Simulation summary

gamma-Si3N4 (space group Fd-3m), neutral Si vacancy, site 16d at 0.5 0.5 0.5, Si-rich; r²SCAN; formation energy 9.80 eV
copper germanium telluride (space group Imm2, No. 44), V<sub>Ge</sub><sup>0</sup> defect, under germanium-rich conditions; r2SCAN+rVV10; formation energy 0.83 eV
SnTiO<sub>4</sub> (space group Cm, No. 8), V<sub>O</sub><sup>0</sup> defect, Wyckoff position 2a at (0.91, 0, 0.19), O-rich limit; r²SCAN; formation energy 4.24 eV
orthorhombic bismuth manganite, V<sub>O</sub><sup>0</sup> defect, Wyckoff position 8d at (0.21, 0.55, 0.67), in the O-rich limit; r2SCAN+U; formation energy 2.65 eV
Tl7Ag36Te22 (space group Fm-3m), neutral Ag vacancy, site 96k at 0.13 0.13 0.26, Ag-rich; r2SCAN+rVV10; formation energy 0.50 eV
ZnRh2O4 (space group Fd-3m), neutral Zn vacancy, Zn-rich; r²SCAN; formation energy 3.58 eV
KRbS (space group Pnma, No. 62), V<sub>Rb</sub><sup>0</sup> defect, under rubidium-rich conditions; r2SCAN+rVV10; formation energy 2.97 eV
MgSr<sub>2</sub>BaSi<sub>2</sub>O<sub>8</sub> (space group P-3m1, No. 164), V<sub>Sr</sub><sup>0</sup> defect, under strontium-rich conditions; r²SCAN; formation energy 9.62 eV
Cd2GeP4 (space group Pnma), neutral Ge vacancy, Ge-rich; r²SCAN; formation energy 1.61 eV
Ru<sub>7</sub>TiO<sub>16</sub> (space group Immm, No. 71), V<sub>Ru</sub><sup>0</sup> defect, 4j site at (0.5, 0, 0.37), Ru-rich conditions; r²SCAN; formation energy 3.27 eV
V<sub>3</sub>ZnO<sub>8</sub> (space group Iba2, No. 45), Vac<sub>O</sub><sup>0</sup> defect, Wyckoff position 8c at (0.22, 0.42, 0.35), O-rich limit; r2SCAN+U; formation energy 3.09 eV
rhombohedral BaBiO3 (space group R-3), neutral Ba vacancy, Ba-rich; r²SCAN; formation energy 6.72 eV
Mg2Si (space group Pnma), neutral Si vacancy, Si-rich; r²SCAN; formation energy 1.23 eV
delafossite CuYO<sub>2</sub> (space group R-3m, No. 166), V<sub>Cu</sub><sup>0</sup> defect, under copper-rich conditions; r²SCAN; formation energy 1.64 eV
Lu<sub>2</sub>BaO<sub>4</sub> (space group Pnma, No. 62), V<sub>Lu</sub><sup>0</sup> defect, Wyckoff position 4c at (0.07, 0.25, 0.39), Lu-rich limit; r²SCAN; formation energy 12.71 eV
Cu2ZnO4 (space group Fd-3m), neutral Zn vacancy, Zn-rich; r²SCAN; formation energy 5.97 eV